With HSE06 at r2SCAN's lattice, we obtain for the carbon-magnesium pair (C_O–Mg_Al) in sapphire (Al2O3) (q = 0, point group C1) a length of the defect's C-O bond of 1.562 Å.